Calculated properties

formula, space group, system, method, remark, result
monoclinic hafnium(IV) oxide, "P2_1/c, no. 14", Ta_i, DD-RSH-CAM, -, distance between Ta and its nearest neighbor O in the -1 charge state 2.08 Å
germanium-I, -, "Br_Ge, charge +1", HSE06, "rough, as its electronic state depends on the k-points", nearest-neighbor Br–Ge distance (4 Ge atoms) 2.76 Å
gas-phase dissociation SiMe2I → SiMe2 + I, -, -, CCSD(T)//ωB97X-D3(BJ), not checked against measurements, "bond strength (BDE, 0 K) 2.24 eV"
glassy InGaZnO4, -, "O atom (bonded to 2 In and 2 Zn; 2.65 Å from the defect) at interstitial H (charge -1; as a hydroxyl; nearest metals In at 2.6 Å, Zn at 2.6 Å, Ga at 2.7 Å, In at 2.7 Å and In at 2.7 Å)", HSE06 on r²SCAN geometries, "such values missed their lab check; a learned potential made the glass; metals trap two of the electrons, and in HSE06 such forms are almost never as stable as charge +1", oxygen-17 quadrupolar coupling C_Q -3.04 MHz
amorphous SiO2 with 4.1×10¹⁴ OH/cm², -, "reaction O-H* + Ru(dmbd)(CO)3 → O-Ru(CO)3(dmbd·H)* (Ru(dmbd)(CO)3 = tricarbonyl(2,3-dimethylbutadiene)ruthenium) at a full inhibitor layer of butylphosphonic acid (bound by BuPO3H2 + OH* → PC4H10O3* + H2O; 3.4 per nm²), less one molecule per cell,, 1.45 nm² cell, gas at 10 Pa", transition-state theory on HSE06-D3(BJ)//r²SCAN+rVV10, not checked against measurements; an unconfirmed saddle; one patch of a glass that a learned potential made; the slab has a lower form; with estimated vibrations, log10 of the rate constant from the adsorbed state in s⁻¹ at 250 °C -5.4
"H-covered Si(110) surface, apart from the reacting sites", -, "reaction Cl* + H* → HCl(g) (recombinative desorption) at two top atoms that surface each other across a trough (Ge-Cl and Ge-H), 1.25 nm² cell", HSE06-D3(BJ)//r²SCAN+rVV10, not checked against measurements, reaction energy including product desorption 2.45 eV
CoCl2 adsorbed on Co/Si-terminated CoSi(100), -, -, detailed balance with unit sticking on RPBE//rev-vdW-DF2, the same calculation in rev-vdW-DF2 missed its lab check on binding energies, log₁₀ of the desorption rate coefficient in s⁻¹ at 200 °C -9.1; log₁₀ of the desorption rate coefficient in s⁻¹ at 300 °C -4.4; log₁₀ of the desorption rate coefficient in s⁻¹ at 400 °C -1.1
otherwise Cl-covered Si(001)-2×1, -, "reaction SiH2Cl2(g) → SiH2Cl* + Cl* (dissociative adsorption) at the two atoms of one dimer (bare Si and bare Si), 2.36 nm² cell", HSE06-D3(BJ)//r²SCAN+rVV10 with a ωB97M-V cluster correction, r2SCAN+rVV10 missed its lab check on barriers, "barrier height referenced to the adsorbed state 0.25 eV; transition state energy with respect to the isolated reactants -0.55 eV; reverse activation energy 1.80 eV; Ea,overall (largest energy increase from any state to a later one) 0.25 eV"
a-InGaZnO (In:Ga:Zn = 1:3:6), -, "Zn atom (bonded to 4 O; 2.49 Å from the defect) at an O vacancy holding two H (charge 0; as two H on metals; the missing O was bonded to 1 In, 1 Ga and 2 Zn; nearest metals Ga at 1.8 Å, Zn at 1.8 Å, Zn at 2.5 Å, In at 2.9 Å and Zn at 3.5 Å)", r2SCAN, not checked against measurements; a learned potential made the glass; includes a lasting rearrangement of the glass; with the core hole its sign may differ, Zn 1s BE shift (initial state only) vs. mean Zn BE of the defect-free film -0.02 eV; initial-state Zn 1s core-level binding energy shift relative to the same atom in the defect-free structure -0.16 eV
Y6Pt13Ga4, "Im-3m, no. 229", r2SCAN structure, HSE06 + Boltzmann transport with a constant mean free path, not checked against measurements, "orbital contribution to the transverse MR ratio (3-axis avg., B·λ = 100 T·nm) 2.5 %; orbital contribution to the transverse MR ratio (3-axis avg., B·λ = 1000 T·nm) 55 %; orbital Δρ∥/ρ0 averaged over three axes at Bℓ = 100 T·nm 1.0 %; orbital Δρ∥/ρ0 averaged over three axes at Bℓ = 1000 T·nm 24 %"
clean W(110) surface, -, "reaction Hf(OiPr)4 → C12H27HfO4* + H* (by C-H scission; Hf(OiPr)4 = tetraisopropoxohafnium) at a full inhibitor layer of acetic acid (bound by AcOH → C2H3O2* + ½ H2; 7.4 per nm²), 1.48 nm² cell", optB88-vdW//r²SCAN+rVV10, "not checked against measurements; from a constrained structure, not a true saddle; the inhibitors move aside, over an unknown barrier", "TS energy relative to separated reactants 3.40 eV; surface reaction barrier starting from the adsorbed state 4.56 eV; transition-state destabilization by the inhibitor (positive if raised), inhibited minus uninhibited surface at their respective best sites 6.27 eV"
clean Ru(0001) surface, -, "reaction Ru(chd)(CO)3 → C9H7O3Ru* + H* (by C-H scission; Ru(chd)(CO)3 = tricarbonyl(1,3-cyclohexadiene)ruthenium) at a full inhibitor layer of 3-hexyne (bound by hexyne → C6H9* + ½ H2; 3.2 per nm²), 1.57 nm² cell", r²SCAN+rVV10, "not checked against measurements; an unconfirmed saddle; the inhibitors move aside, over an unknown barrier", "TS energy relative to separated reactants 1.44 eV; surface reaction barrier starting from the adsorbed state 1.97 eV; transition-state destabilization by the inhibitor (positive if raised), inhibited minus uninhibited surface at their respective best sites 4.42 eV"